DFT results

Calculations on ordered Ga$_{0.5}$Al$_{0.5}$Sb (space group Pca2$_1$, #29) with PET-OMat-S (machine-learned potential) yield a minimum optical phonon frequency ω$_{min}$ at the Γ point (imaginary modes negative) of 52.65 cm^-1.